First-principles data

With hybrid DFT (HSE06), we obtain for a ScNiSi3(100) slab in Cmmm, no. 65 (7.6 Å film) (remark: doubtful: it includes the strain energy of another functional's geometry) an E_surf of 1.63 J/m².
With optB88-vdW, we obtain for a BaSc2S3(11-20) slab in P-3m1, no. 164 (3.8 Å film) an E_surf of 0.78 J/m².
With PET-OMat-S (machine-learned potential), we obtain for a Hf2Si(100) slab in I4/mcm, no. 140 (9.8 Å film) an E_surf of 2.35 J/m².
Calculations on a BaSrTe2(11-20) slab in R3m, no. 160 (4.7 Å film) with DFT (r2SCAN) yield an E_surf of 0.47 J/m².
With MACE-MPA-0 (machine-learned potential), we obtain for a Sc4FeGa3(110) slab in P4/mmm, no. 123 (11.3 Å film) an E_surf of 1.30 J/m².
Calculations on a PtPd3Ni4(100) slab in I4/mmm, no. 139 (9.4 Å film) with EAM (force field) yield an E_surf of 1.83 J/m².
Calculations on the (010) surface of Ga2SSeTe in Cm (3.9 Å film) with r2SCAN+D3(BJ)-ATM+SOC (remark: doubtful: it includes the strain energy of another functional's geometry) yield an E_surf of 0.35 J/m².
Calculations on a Cd5SSe2Te2(010) slab in Cm, no. 8 (6.6 Å film) with DFT (r2SCAN) yield an E_surf of 0.34 J/m².
Calculations on a MgCd2Hg2Se5(100) slab in I-4m2, no. 119 (4.3 Å film) with WC yield an E_surf of 0.30 J/m².
Calculations on a V2NiSi2(001) slab in C2/m, no. 12 (7.6 Å film) with DFT (r2SCAN) yield an E_surf of 2.52 J/m².
With BLYP, we obtain for an Ir3Ni(11-20) slab in P-6m2, no. 187 (5.4 Å film) (remark: doubtful: it includes the strain energy of another functional's geometry) an E_surf of 2.54 J/m².
With r2SCAN+SOC, we obtain for the (100) surface of BaAuIn2Ge in I4mm (7.0 Å film) an E_surf of 0.68 J/m².
With MACE-MPA-0 (machine-learned potential), we obtain for a Bi2O3(010) slab in Pbcn, no. 60 (10.4 Å film) an E_surf of 0.27 J/m².
With PET-OMAD-S (machine-learned potential), we obtain for the (100) surface of LaIrSn3 in I4mm (4.8 Å film) an E_surf of 0.73 J/m².
With GAM, we obtain for a CdSnS2(11-20) slab in P63mc, no. 186 (9.9 Å film) (remark: doubtful: it includes the strain energy of another functional's geometry) an E_surf of 0.14 J/m².
With HISS, we obtain for a MgBeZn2Te4(11-20) slab in P3m1, no. 156 (6.4 Å film) (remark: doubtful: it includes the strain energy of another functional's geometry) an E_surf of 0.29 J/m².
With MACE-MPA-0 (machine-learned potential), we obtain for a Li2Nb2Se3S(11-20) slab in P3m1, no. 156 (3.4 Å film) an E_surf of 0.90 J/m².
With DFT (PBEsol), we obtain for an Y2Ni2Sn(100) slab in P4/mbm, no. 127 (7.3 Å film) an E_surf of 1.51 J/m².
Calculations on a Rh2ZnGe(110) slab in Fm-3m, no. 225 (8.4 Å film) with DFT (r2SCAN) yield an E_surf of 1.30 J/m².
With optB86b-vdW, we obtain for an AuSn2Sb(10-10) slab in R-3m, no. 166 (7.3 Å film) (remark: doubtful: it includes the strain energy of another functional's geometry) an E_surf of 0.58 J/m².
Calculations on a Zr4VN4(110) slab in I4/m, no. 87 (9.8 Å film) with rev-vdW-DF2 (remark: doubtful: it includes the strain energy of another functional's geometry) yield an E_surf of 2.89 J/m².
Calculations on the (11-20) surface of MgSc2MnO6 in R-3 (10.5 Å film) with hybrid DFT (HSE06) yield an E_surf of 1.34 J/m².
With HSE03, we obtain for a PdNiIn2Bi(11-20) slab in P3m1, no. 156 (6.7 Å film) (remark: doubtful: it includes the strain energy of another functional's geometry) an E_surf of 0.67 J/m².
With HISS, we obtain for the (11-20) surface of 1T-PdSe2 in P-3m1 (5.6 Å film) (remark: doubtful: it includes the strain energy of another functional's geometry) an E_surf of 0.77 J/m².
Calculations on a BaAu2InBi(100) slab in I-4m2, no. 119 (9.4 Å film) with DFT (r2SCAN) yield an E_surf of 0.58 J/m².
Calculations on the (110) surface of HgZnO2 in I-42d (8.8 Å film) with DFT (PBEsol) yield an E_surf of 0.54 J/m².
Calculations on a Ti6N5(110) slab in C2/m, no. 12 (8.5 Å film) with r2SCAN+D3(BJ)-ATM yield an E_surf of 2.95 J/m².
With DFT (PBEsol), we obtain for a GaAl2BP4(11-20) slab in P3m1, no. 156 (5.5 Å film) an E_surf of 0.77 J/m².
Calculations on a Hf4GePN2(11-20) slab in P-6m2, no. 187 (6.6 Å film) with PET-MAD-S 1.6 (machine-learned potential) yield an E_surf of 2.05 J/m².
Calculations on a FeTi2O5(001) slab in Cmcm, no. 63 (15.0 Å film) with DFT (r2SCAN) yield an E_surf of 1.24 J/m².
With PET-OMat-S (machine-learned potential), we obtain for the (10-10) surface of Co2Ni2Cu in P-3m1 (8.5 Å film) an E_surf of 2.53 J/m².
Calculations on a MgZrTiO5(001) slab in C2/m, no. 12 (10.2 Å film) with LAK (remark: doubtful: it includes the strain energy of another functional's geometry) yield an E_surf of 1.61 J/m².